Simulation summary

1. Ta-substituted α-Ga2O3 (R-3c, 1.56% Ta on the Ga site, 6.5×10²⁰ cm⁻³), neutral-dopant supercell, cell held at the pristine r2SCAN lattice, point symmetry 1 at the site, spin-orbit coupling omitted: LAK on r2SCAN geometries (remark: not checked against measurements; another form is close in energy, and other methods may prefer it) Ta character at the bottom of the conduction band 1.8 %, CB edge exchange splitting (minority spin minus majority spin) 0.012 eV